zircon-type scandium(III) phosphate [I4_1/amd, no. 141]
functional: DFT (PBE)
calculated min. direct gap: 4.742 eV